Simulation summary

Sc₄CuAl₃ in P4/mmm by r2SCAN meta-GGA -> electric field gradient (EFG) V_zz at copper nuclei 0.42 ×10²¹ V/m², Cu-site field-gradient asymmetry parameter 0.00, magnitude of the Cu quadrupole coupling constant 2.23 MHz, highest Cu NQR frequency 1.11 MHz
K₂HgSe₂ in C2/m by r2SCAN+rVV10 -> electric field gradient (EFG) V_zz at potassium nuclei 2.57 ×10²¹ V/m², K-site field-gradient asymmetry parameter 0.29, magnitude of the K quadrupole coupling constant 3.75 MHz, highest K NQR frequency 1.90 MHz, electric field gradient (EFG) V_zz at selenium nuclei 35.6 ×10²¹ V/m², Se-site field-gradient asymmetry parameter 0.05
LaNi₂GeP in P4/nmm by r2SCAN meta-GGA -> electric field gradient (EFG) V_zz at lanthanum nuclei 4.92 ×10²¹ V/m², La-site field-gradient asymmetry parameter 0.00, magnitude of the La quadrupole coupling constant 24.5 MHz, highest La NQR frequency 5.25 MHz, electric field gradient (EFG) V_zz at germanium nuclei -11.8 ×10²¹ V/m², Ge-site field-gradient asymmetry parameter 0.00
BaZrWN₄ in P2₁/m by r2SCAN meta-GGA -> electric field gradient (EFG) V_zz at barium nuclei -21.9 ×10²¹ V/m², Ba-site field-gradient asymmetry parameter 0.00, magnitude of the Ba quadrupole coupling constant 125 MHz, highest Ba NQR frequency 62.5 MHz, electric field gradient (EFG) V_zz at zirconium nuclei -9.33 ×10²¹ V/m², Zr-site field-gradient asymmetry parameter 0.24
TlAgScCl₆ in C2 by r2SCAN+rVV10 -> electric field gradient (EFG) V_zz at thallium nuclei -2.18 ×10²¹ V/m², Tl-site field-gradient asymmetry parameter 0.84, electric field gradient (EFG) V_zz at silver nuclei -8.21 ×10²¹ V/m², Ag-site field-gradient asymmetry parameter 0.12, electric field gradient (EFG) V_zz at scandium nuclei -1.48 ×10²¹ V/m², Sc-site field-gradient asymmetry parameter 0.54
Sn₂PO₄ in C2 by r2SCAN+rVV10 -> electric field gradient (EFG) V_zz at tin nuclei -24.2 ×10²¹ V/m², Sn-site field-gradient asymmetry parameter 0.92, electric field gradient (EFG) V_zz at phosphorus nuclei 0.23 ×10²¹ V/m², P-site field-gradient asymmetry parameter 0.75
LiCdF₃ in P6₃22 by r2SCAN meta-GGA -> electric field gradient (EFG) V_zz at lithium nuclei 0.035 ×10²¹ V/m², Li-site field-gradient asymmetry parameter 0.00, magnitude of the Li quadrupole coupling constant 0.033 MHz, highest Li NQR frequency 0.017 MHz, electric field gradient (EFG) V_zz at cadmium nuclei 1.60 ×10²¹ V/m², Cd-site field-gradient asymmetry parameter 0.00
ReCl2F6 in Pc by r2SCAN+rVV10 -> electric field gradient (EFG) V_zz at rhenium nuclei -31.0 ×10²¹ V/m², Re-site field-gradient asymmetry parameter 0.47, magnitude of the Re quadrupole coupling constant 1452 MHz, highest Re NQR frequency 419 MHz
CsPbFe₂Br₈ in Cm by r2SCAN+U+rVV10 -> electric field gradient (EFG) V_zz at cesium nuclei -6.55 ×10²¹ V/m², Cs-site field-gradient asymmetry parameter 0.73, magnitude of the Cs quadrupole coupling constant 0.543 MHz, highest Cs NQR frequency 0.110 MHz, electric field gradient (EFG) V_zz at lead nuclei -6.14 ×10²¹ V/m², Pb-site field-gradient asymmetry parameter 0.56
K3NaP2O6F2 in P-3m1 by r2SCAN meta-GGA -> electric field gradient (EFG) V_zz at oxygen nuclei 7.65 ×10²¹ V/m², O-site field-gradient asymmetry parameter 0.30, magnitude of the O quadrupole coupling constant 4.74 MHz, highest O NQR frequency 1.40 MHz, electric field gradient (EFG) V_zz at fluorine nuclei 15.7 ×10²¹ V/m², F-site field-gradient asymmetry parameter 0.00
SrY₂Mg₃ in P4/mmm by r2SCAN meta-GGA -> electric field gradient (EFG) V_zz at strontium nuclei -4.20 ×10²¹ V/m², Sr-site field-gradient asymmetry parameter 0.00, magnitude of the Sr quadrupole coupling constant 31.0 MHz, highest Sr NQR frequency 5.16 MHz, electric field gradient (EFG) V_zz at yttrium nuclei 2.93 ×10²¹ V/m², Y-site field-gradient asymmetry parameter 0.00
ScV5Ru6 in Cmmm by r2SCAN meta-GGA -> electric field gradient (EFG) V_zz at scandium nuclei 0.31 ×10²¹ V/m², Sc-site field-gradient asymmetry parameter 0.87, magnitude of the Sc quadrupole coupling constant 1.66 MHz, highest Sc NQR frequency 0.327 MHz
Ba₂Mn₂O₅ in Pbam by r2SCAN+U -> electric field gradient (EFG) V_zz at barium nuclei -9.43 ×10²¹ V/m², Ba-site field-gradient asymmetry parameter 0.10, magnitude of the Ba quadrupole coupling constant 53.8 MHz, highest Ba NQR frequency 26.9 MHz, electric field gradient (EFG) V_zz at manganese nuclei 1.38 ×10²¹ V/m², Mn-site field-gradient asymmetry parameter 0.53
WRuPd in Cmcm by r2SCAN meta-GGA -> electric field gradient (EFG) V_zz at tungsten nuclei -9.93 ×10²¹ V/m², W-site field-gradient asymmetry parameter 0.93, electric field gradient (EFG) V_zz at ruthenium nuclei -2.75 ×10²¹ V/m², Ru-site field-gradient asymmetry parameter 0.89, magnitude of the Ru quadrupole coupling constant 30.6 MHz, highest Ru NQR frequency 8.24 MHz
TlAgCd₂F₈ in Pmmm by r2SCAN meta-GGA -> electric field gradient (EFG) V_zz at thallium nuclei 15.3 ×10²¹ V/m², Tl-site field-gradient asymmetry parameter 0.16, electric field gradient (EFG) V_zz at silver nuclei -2.24 ×10²¹ V/m², Ag-site field-gradient asymmetry parameter 0.55, electric field gradient (EFG) V_zz at cadmium nuclei -2.97 ×10²¹ V/m², Cd-site field-gradient asymmetry parameter 0.71
AgAlSe₂ in P4̄m2 by r2SCAN+rVV10 -> electric field gradient (EFG) V_zz at silver nuclei -6.41 ×10²¹ V/m², Ag-site field-gradient asymmetry parameter 0.00, electric field gradient (EFG) V_zz at aluminum nuclei 0.56 ×10²¹ V/m², Al-site field-gradient asymmetry parameter 0.00, magnitude of the Al quadrupole coupling constant 1.99 MHz, highest Al NQR frequency 0.596 MHz